1. P-4m2 Si3Ge doped with 1.5×10²¹ cm⁻³ Tl (4.17% of the Si sites), ordered alloy, neutral dopants (periodic supercell), site neighbored by 2 Si and 2 Ge, pristine r2SCAN lattice, site symmetry mm2, spin-orbit coupling excluded: TASK on r2SCAN geometries (remark: not checked against measurements; another form is close in energy, and other methods may prefer it) EV(doped) − EV(undoped) with the host cores aligned 0.362 eV, Bloch character retained by the valence band edge 80 %, Tl contribution to the valence band maximum 10 %, energy shift of the bottom of the conduction band on doping, with the cores of the host atoms lined up 0.109 eV, conduction-band-edge spectral weight after doping 95 %, Tl-projected weight of the conduction-band edge 1.8 %
2. reaction Hf(NH3)CpCl* → Hf(NH3)(Cp)* + Cl* on Hf/N-terminated HfN(100): harmonic transition-state theory on r2SCAN+rVV10//rev-vdW-DF2 (remark: the same calculation in rev-vdW-DF2 missed its lab check on barriers) log10 of the rate constant of the forward reaction in s⁻¹ at 200 °C 7.7, log10 of the rate constant of the forward reaction in s⁻¹ at 300 °C 8.6, log10 of the rate constant of the forward reaction in s⁻¹ at 400 °C 9.2
3. amorphous Ga-Zn mixed oxide with a molar Ga-to-Zn ratio of 1:2, Ga atom (bonded to 4 O; 2.66 Å from the defect) at interstitial H (charge -1; as a hydroxyl; nearest metals Zn at 2.2 Å, Zn at 2.4 Å, Zn at 2.4 Å, Zn at 2.5 Å and Zn at 2.6 Å): r²SCAN (remark: not checked against measurements; a learned potential made the glass; metals trap two of the electrons, and in HSE06 such forms are almost never as stable as charge +1; includes a lasting rearrangement of the glass; without the cell's charged background, about 0.2 eV higher per unit of positive charge; with the core hole its sign may differ) Ga 1s XPS binding energy shift (initial-state approximation) referenced to the mean of all Ga sites in the defect-free film -0.02 eV, Ga 1s binding energy shift in the initial-state approximation, relative to the same atom without the defect -0.23 eV
4. dissociation of adsorbed TaCl5 into adsorbed TaCl4 and Cl on the H-covered, Al-terminated Al3Ta(110) surface (17.2 H nm⁻²), slab cell with a surface area of 1.4 nm²: rev-vdW-DF2 (remark: this method missed its lab check on clean surfaces' barriers; the surface itself rearranges; it may split as it lands; the search may have missed a lower arrangement of the layer; may include a further rebuilding of the surface) reaction barrier measured from the adsorbed reactant 0.09 eV
5. initially clean Co(0001) after adsorption of 19.0 Cl atoms per nm², reaction HCl(g) → Cl(surface) + 1/2 H2(g), 0.63 nm² slab cell: rev-vdW-DF2//r2SCAN+rVV10 (remark: r2SCAN+rVV10 missed its lab check; a lower structure may exist; a rebuilt layer, which a real surface needn't reach) average reaction energy from zero to this coverage -0.44 eV
6. NV [P-6m2], solute Mn atoms, rich limits from the elemental reference phases or the onset of spontaneous vacancy formation, neglecting secondary compound phases: PBEsol on r2SCAN geometries (remark: not checked against measurements; this route is in doubt) equilibrium activation energy for diffusion by the interstitial mechanism, relative to its most stable site (V-rich limit) 7.64 eV, equilibrium activation energy for diffusion by the interstitial mechanism, relative to its most stable site (N-rich limit) 10.40 eV
7. the aqueous cleavage of the Si-C bond of SiF3-CH=CH2 (a cluster model of a low-k film, as made or after a plasma) by OH⁻, 3 further explicit waters, etchant at 1 mol/L, associative path: DLPNO-CCSD(T)/CBS//B3LYP-D4 plus ωB97M-V/SMD solvation (remark: this method missed its lab check) ΔG‡ at 25 °C (maximum rise in G from the reactants or any prior minimum) 138.5 kJ mol⁻¹, log₁₀(k_TST/s⁻¹) per bond (25 °C, [etchant] = 1 M) -11.5
8. short-circuited TiN(111)/Hf0.5Zr0.5O2(001)/TiN(111) capacitor with a polar Pca2_1 film and Ti-terminated electrodes, ordered-alloy film 8 cation planes thick, rock-salt TiN strained to match it, abrupt single-domain model, polarization from the cubic fluorite reference, top interface with W taking the metal sites of the electrode's first plane, P pointing toward the top interface: PBEsol with a finer k-mesh on r2SCAN+rVV10 geometries (remark: the same calculation in HSE06 missed its lab check) electron Schottky barrier height with polarization pointing away from the interface 0.78 eV, n-type SBH (polarization into the interface) 1.37 eV, depth of the valence-band maximum below the electrode Fermi level (P away from the interface) 3.26 eV, Schottky barrier for holes ΦBp (P toward the contact) 2.67 eV
9. amorphous Ga-Zn mixed oxide with a molar Ga-to-Zn ratio of 1:1, Ga atom (with a share of the trapped electrons; neighbours O at 1.87, 1.88 and 2.10 Å; nearest metal Zn at 2.62 Å; 1.49 Å from the defect) at an O vacancy (charge 0; the missing O was bonded to 1 Ga and 2 Zn; nearest metals Ga at 1.5 Å, Zn at 1.6 Å, Zn at 1.8 Å, Zn at 2.9 Å and Zn at 3.8 Å): HSE06 ΔSCF on r2SCAN geometries (remark: not checked against measurements; a learned potential made the glass) Ga 2p XPS binding energy shift vs. the mean over Ga atoms in the defect-free film -0.31 eV
10. AlN, Al-site B adjacent to Al-site Be, charge 0, spin 1/2, about C1 symmetry, nucleus: Be with 3 N at 1.70 to 1.71 Å, part of the defect, 2.74 Å from the atom with the most spin: HSE integrated p spin density inside the atomic PAW sphere -0.001 electrons
11. amorphous Ga-Zn mixed oxide with a molar Ga-to-Zn ratio of 1:5, O atom (bonded to 1 Ga and 3 Zn at 1.89 to 2.01 Å), defect-free, melt-quenched sample 5: LAK on r2SCAN geometries (remark: such values missed their lab check; a learned potential made the glass) C_Q(¹⁷O) 2.61 MHz
12. β-phase Si3N4 (0001) surface with areal densities of 6.0 NH2/nm² and 6.0 NH/nm², band of the Mo-N stretch of N bonded to two C and Mo (mixed with the skeletal bend at C bonded to three C and N; the lower in wavenumber of 2 such; one mode per cell) at the reacting site after the step N-H* + Mo(NtBu)2(NMe2)2 → N-Mo(NtBu)2(NMe2)* + HNMe2, 1.5 nm² per periodic cell: GGA-PBEsol (remark: such values missed their lab check in r2SCAN+rVV10; the product may have lower forms; less sure, as it couples to atoms that were held) vibrational frequency in the harmonic approximation 526 cm⁻¹
13. amorphous Ta2O5 bearing 4.7 OH groups per square nanometer, C atom (in C4H10AlO; bonded to 3 H and C; one of 2 alike) of the adsorbed product of the step O-H* + AlMe2(OiPr) → O-AlMe(OiPr)* + CH4, surface coverage 0.79 nm⁻²: r2SCAN ΔSCF on r2SCAN+rVV10 geometries (remark: its lab check passed, but had no case like this; one small patch, and a learned potential made the glass; the surface is metastable, as it has a lower form; the product may have lower forms) C 1s binding energy (referenced to the vacuum level of the adsorbate-free surface, calibrated to one measured line) 289.32 eV
14. OH- and H-passivated Si(100)-2×1 (one of each per dimer, OH lining one side of the row and H the other), Ge atom (in Cl3Ge; bonded to 3 Cl, and to Si of the surface) of reacted GeCl4 (split into Cl3Ge (on Si) and Cl (on Si)), surface coverage 0.85 nm⁻²: PBEsol ΔSCF on r2SCAN+rVV10 geometries (remark: not checked against measurements; the surface is metastable, as it has a lower form; includes a rearrangement of the slab; a 3p hole stands in for the 3d one; other products may be lower) Ge 3d5/2 CLS relative to Ge coordinated to 4 Cl in an isolated GeCl4 molecule -3.39 eV
15. HF2⁻ attack on a TaO(OH)2-OTaO(OH)2 cluster representing Ta2O5 with Ta–O bond rupture in aqueous medium, +1 explicit H₂O, etchant 1 mol/L, metal coordinates the incoming group first: ωB97M-V/C-PCM//B3LYP-D4 (remark: this method missed its lab check; the metal has fewer neighbors than in many solids, so may react far more easily than its film; the metal may hold too few waters; with so few waters the barrier may be far off; ωB97M-V's barriers on metals are below measured ones; forms with a further bridge, which can be much lower, were left out) ΔG‡ at 25 °C (maximum rise in G from the reactants or any prior minimum) 77.8 kJ mol⁻¹, log₁₀(k_TST/s⁻¹) per bond (25 °C, [etchant] = 1 M) -0.8
16. an extra Br atom in amorphous TiSi, mean over cells, without zero-point energy: r²SCAN (remark: not checked against measurements; a site's energy may be too low, if the glass itself settled; a most stable site has a host atom moved to another place, and a lower one may have been missed; a saddle's energy may be too low, if the glass itself settled; an unconverged hop may be higher; the chain of hops may not join up in DFT; for H in metallic glasses such barriers are mostly above the measured ones; a learned potential made the glass) activation energy for diffusion Qd 3.07 eV
17. amorphous oxide with a metal composition of In:Ga:Zn = 2:1:3, In atom (bonded to 5 O; to 6 O without the defect; 2.60 Å from the defect) at an O vacancy with one H 2.6 Å away (charge -1; as H on metal; the missing O was bonded to 3 In and 1 Zn; the metals nearest to the vacant site are In at 1.8 Å, Zn at 2.3 Å, In at 2.3 Å, In at 2.6 Å and Zn at 2.8 Å): HSE06 on r2SCAN geometries (remark: such values missed their lab check, which had only other elements; a learned potential made the glass; it may ionize in a larger cell; metals trap two of the electrons, and in HSE06 such forms are almost never as stable as charge +1) ¹¹⁵In quadrupolar coupling constant C_Q 248 MHz
18. amorphous In-Ga-Zn oxide (In:Ga:Zn = 1:3:2), Ga atom (bonded to 4 O at 1.82 to 1.86 Å) (the highest in coupling of 3 such), defect-free, quenched sample 8: LAK on r2SCAN geometries (remark: such values missed their lab check; a learned potential made the glass) ⁷¹Ga QCC (C_Q) 16.0 MHz
19. amorphous oxide with a metal composition of In:Ga:Zn = 3:2:1, In atom (bonded to 6 O; 3.65 Å from the defect) at interstitial H (charge -1; as a hydroxyl; nearest metals Ga at 2.4 Å, In at 2.8 Å, Zn at 2.9 Å, Zn at 3.0 Å and Ga at 3.6 Å): r²SCAN (remark: such values missed their lab check, which had only other elements; a learned potential made the glass; it may ionize in a larger cell; metals trap two of the electrons, and in HSE06 such forms are almost never as stable as charge +1; includes a lasting rearrangement of the glass) ¹¹⁵In quadrupolar coupling constant C_Q -136 MHz, electric field gradient asymmetry parameter 0.66
20. amorphous oxide with a metal composition of In:Ga:Zn = 2:3:1, In atom (bonded to 5 O; 3.35 Å from the defect) at interstitial H (charge +1; as a hydroxyl; nearest metals Ga at 2.5 Å, In at 2.6 Å, In at 2.6 Å, In at 2.8 Å and Zn at 3.2 Å): HSE06 on r2SCAN geometries (remark: such values missed their lab check, which had only other elements; a learned potential made the glass; includes a lasting rearrangement of the glass) ¹¹⁵In quadrupolar coupling constant C_Q 271 MHz
21. luzonite Ga3AlAs4 [P-43m], Na on Ga's site, an ordered alloy: r²SCAN (remark: the spin is unsure) number of unpaired electrons per defect of charge 0 2, number of unpaired electrons per defect of charge -1 1, number of unpaired electrons per defect of charge -2 0.0, m_loc(Na), q = 0, PAW-sphere projection 0.02 μ_B, m_loc(Na), q = -1, PAW-sphere projection 0.01 μ_B
22. OZn, Zn-site Ag adjacent to a Li interstitial, charge +1, spin 1/2, about Cs symmetry, nucleus: O with 3 Zn at 1.95 to 1.99 Å and 1 Ag at 2.03 Å, 2.03 Å from the atom with the most spin: HSE integrated p spin density inside the atomic PAW sphere 0.154 electrons
23. amorphous In-Ga mixed oxide with a molar In-to-Ga ratio of 1:1, O atom (bonded to 1 In and 2 Ga; 3.03 Å from the defect) at an O vacancy holding two H (charge 0; as two H on metals; the missing O was bonded to 3 Ga; nearest metals Ga at 1.6 Å, Ga at 2.1 Å, Ga at 2.4 Å, In at 3.3 Å and Ga at 3.4 Å): HSE06 on r2SCAN geometries (remark: such values missed their lab check; a learned potential made the glass; includes a lasting rearrangement of the glass) C_Q(¹⁷O) 5.19 MHz
24. SiHCl3* → SiHCl2* + Cl* step on Si-terminated NiSi2(111) at a PF3 precoverage of 1.7 nm⁻², slab cell with a surface area of 1.15 nm²: optB88-vdW//rev-vdW-DF2 (remark: the same calculation in rev-vdW-DF2 missed its lab check on clean surfaces' barriers; an adsorbed state may be short-lived; DFT didn't follow the whole path) Ea of the reverse step, with the products adsorbed apart as the reference 1.55 eV